First-principles data

NbRh2Cu3Al2 [P3m1] by SevenNet-0 (machine-learned potential) -> min. optical phonon freq. at Γ (imag. as negative) 63.63 1/cm
RuCuAl [Imma] by PET-OMat-S (machine-learned potential) -> min. optical phonon freq. at Γ (imag. as negative) 27.79 1/cm
CsPtO6I [P312] by PBEsol -> min. optical phonon freq. at Γ (imag. as negative) 51.11 1/cm, orientationally averaged electronic relative permittivity εr,∞ 4.166, long-wavelength refractive index n∞ averaged over polarisation directions 2.041
cubic Laves phase Au2Pb, -0.5% biaxial strain in the (001) plane by r2SCAN -> min. optical phonon freq. at Γ (imag. as negative) -26.05 1/cm